{"compound": "η-Ti4Co2O", "method": "r2SCAN", "remark": "the crystal is unstable", "energy released on reaction with solid magnesium [eV per Mg atom]": 0.74}
{"compound": "Sc2B2O", "space_group": "R-3m", "method": "r2SCAN", "energy released on reaction with solid magnesium [eV per Mg atom]": 0.00, "first-step mass gain due to Mg uptake [%]": 0.0}